Computed values

compound  space group  method  result
C₂₈H₃₄CdN₆O₁₀  P1̄, no. 2  r²SCAN+rVV10  shear modulus 6.9 GPa; Young's modulus 18.4 GPa; Poisson ratio 0.34; density 1.69 g/cm³; hydrostatic bulk modulus 17.7 GPa; universal anisotropy index 3.5
ScAuAl  P6̄2c, no. 190  DFT (r2SCAN)  elastic constant (C11) 189 GPa; elastic constant (C12) 64.0 GPa; elastic constant (C13) 107 GPa; elastic constant (C33) 115 GPa; elastic constant (C44) 84.1 GPa
NbFe3  R-3m  DFT (r2SCAN)  formation energy 0.07 eV/atom
CuNbS₂  P6₃/mmc, no. 194  DFT (r2SCAN)  volume 18.0 Å³/atom